Calculated properties

InGaZnO4 (amorphous, low density, 5.24 g/cm³), In atom (neighbours O at 2.06, 2.13, 2.17, 2.18, 2.28 and 2.42 Å; nearest metal In at 3.28 Å; 4.45 Å from the defect) at an O vacancy (charge +1; the missing O was bonded to 2 In and 2 Zn; nearest metals In at 1.8 Å, In at 2.1 Å, Zn at 2.2 Å, Zn at 2.3 Å and Ga at 3.4 Å) | LAK on r2SCAN geometries (remark: a learned potential made the glass; this form is never the stable one in HSE06) | atomic s spin population ρ_s in the PAW sphere: 0.002 electrons | p-electron spin moment of the atom within its PAW sphere: 0.002 electrons | d-orbital spin population in the atom's PAW sphere: 0.001 electrons